Simulation summary

When a Zr_C center in 4H-carborundum (off-center Zr_C at the k site of the 4H polytype, +1 charge state with 1 unpaired electron, without free-carrier scattering, isotropic average) is calculated with HSE06 (partly with r2SCAN force constants) + T-matrix and Boltzmann transport (remark: the same calculation in r2SCAN missed its lab check on dopants that give free carriers; the defect's scattering is probably a little low; leaves out scattering by the defect's spin or reorientation; rough, as it's largely extrapolated to long waves; from a small supercell, whose images affect the defect strongly), the lattice thermal conductivity at 300 K (1e21 defects/cm³) is 52.1 W/(m K).